Simulation summary

Calculations on an O atom (neighbours In at 2.16 Å (which has 5 O), In at 2.17 Å (5 O), In at 2.21 Å (5 O), In at 2.22 Å (6 O)) in amorphous In2O3 (defect-free, quenched sample 6, 1 eV broadening, energy scale calibrated to ZnO's measured peak) with r2SCAN with half a core hole (remark: not checked against measurements; a learned potential made the glass) yield an O K-edge XAS peak cross-section (1st of 4 peaks) of 1.21 Mb, a σ_peak (O K-edge, 2nd of 4 peaks) of 0.96 Mb, an O K-edge XAS peak height (absolute cross section, 3rd of 4 peaks) of 0.87 Mb and a photoabsorption cross-section σ at O K-edge peak 4 of 4 of 0.41 Mb.

Calculations on an O atom (neighbours Zn at 1.88 Å (which has 3 O), In at 2.16 Å (5 O), In at 2.23 Å (6 O), In at 2.51 Å (6 O); 2.62 Å from the defect) at an O vacancy (charge +2; the missing O was bonded to 2 In and 2 Zn; nearest metals In at 2.2 Å, Zn at 2.3 Å, Zn at 2.4 Å, In at 2.6 Å and Zn at 3.4 Å) in amorphous In-Zn-O with In:Zn = 1:2 (1 eV broadening, energy scale calibrated to ZnO's measured peak) with r2SCAN with a full core hole (remark: not checked against measurements; a learned potential made the glass; includes a lasting rearrangement of the glass) yield an O K-edge XAS peak cross-section (1st of 3 peaks) of 0.91 Mb, a σ_peak (O K-edge, 2nd of 3 peaks) of 0.71 Mb and an O K-edge XAS peak height (absolute cross section, 3rd of 3 peaks) of 0.66 Mb.